gaseous HfHF3 by ωB97X-D3(BJ) → dipole moment μ 0.04 D
gaseous SiH3(hmds), name: (bis(trimethylsilyl)amino)silane by ωB97M-V without VV10//ωB97X-D3(BJ) → μ 0.96 D
gaseous [CdCl2]2 by PBE0-D3(BJ) → electric dipole moment 0.02 D, highest occupied molecular orbital (HOMO) energy -8.75 eV, calculated ε_LUMO − ε_HOMO 6.16 eV, zero-point vibrational energy (ZPVE) 12.3 kJ/mol, S° at T = 298 K 436 J/(mol K), ω of the strongest IR band (harmonic) 369 cm-1
gaseous InH2(OH), name: dihydrido(hydroxo)indium by ωB97M-V without VV10//ωB97X-D3(BJ) → μ 1.91 D
gaseous WCl6 by PBE0-D3(BJ) → electric dipole moment 0.01 D, highest occupied molecular orbital (HOMO) energy -9.13 eV, calculated ε_LUMO − ε_HOMO 4.00 eV, zero-point vibrational energy (ZPVE) 21.4 kJ/mol, S° at T = 298 K 414 J/(mol K), ω of the strongest IR band (harmonic) 376 cm-1
gaseous AsMe2(SiMe3) by PBE0-D3(BJ) → electric dipole moment 1.23 D, highest occupied molecular orbital (HOMO) energy -6.17 eV, calculated ε_LUMO − ε_HOMO 5.89 eV, zero-point vibrational energy (ZPVE) 487.1 kJ/mol, S° at T = 298 K 470 J/(mol K), ω of the strongest IR band (harmonic) 847 cm-1
gaseous InCl2(OEt), name: dichloro(ethoxo)indium by ωB97M-V without VV10//ωB97X-D3(BJ) → μ 1.85 D
gaseous Se(SiMe3), name: (trimethylsilyl)selenium by ωB97M-V without VV10//ωB97X-D3(BJ) → μ 1.99 D
gaseous SnHBr3, name: tribromohydridotin by ωB97M-V without VV10//ωB97X-D3(BJ) → μ 1.56 D
isolated neutral Sc–Hf atom pair, lowest-energy state found, μ > 0 for Hf(δ+) polarity by scalar-relativistic r²SCAN → electric dipole moment at an internuclear distance of 2.2 Å -0.31 D
gaseous TeFCl by PBE0-D3(BJ) → electric dipole moment 2.22 D, highest occupied molecular orbital (HOMO) energy -6.67 eV, calculated ε_LUMO − ε_HOMO 3.94 eV, zero-point vibrational energy (ZPVE) 7.1 kJ/mol, S° at T = 298 K 298 J/(mol K), ω of the strongest IR band (harmonic) 631 cm-1
gaseous SnF4(C2H4), name: (ethylene)tetrafluorotin by ωB97M-V without VV10//ωB97X-D3(BJ) → μ 4.23 D
an isolated pair of neutral Nb and Sn atoms, lowest electronic state found, positive if the Sn end is positive by scalar-relativistic r²SCAN → electric dipole moment at an internuclear distance of 0.35 Å -4.32 D, electric dipole moment at an internuclear distance of 0.4 Å -1.41 D, electric dipole moment at an internuclear distance of 0.45 Å -2.56 D, electric dipole moment at an internuclear distance of 0.5 Å -4.11 D, electric dipole moment at an internuclear distance of 0.6 Å -4.77 D, electric dipole moment at an internuclear distance of 0.7 Å -4.16 D
gaseous Pt(guan)2, guan: N,N'-diisopropyl-2-dimethylamidoguanidinato by PBE0-D3(BJ) → electric dipole moment 0.61 D, highest occupied molecular orbital (HOMO) energy -4.95 eV, calculated ε_LUMO − ε_HOMO 4.70 eV, zero-point vibrational energy (ZPVE) 1526.9 kJ/mol, S° at T = 298 K 820 J/(mol K), ω of the strongest IR band (harmonic) 1550 cm-1
isolated neutral Al–Sn atom pair, lowest-energy state found, μ > 0 for Sn(δ+) polarity by scalar-relativistic r²SCAN → electric dipole moment at an internuclear distance of 0.6 Å 1.83 D, electric dipole moment at an internuclear distance of 0.7 Å 0.99 D, electric dipole moment at an internuclear distance of 0.8 Å 0.42 D, electric dipole moment at an internuclear distance of 0.9 Å 0.12 D, electric dipole moment at an internuclear distance of 1 Å -0.17 D, electric dipole moment at an internuclear distance of 1.1 Å -0.33 D
gaseous Sb2, name: diantimony by ωB97M-V without VV10//ωB97X-D3(BJ) → μ 0.00 D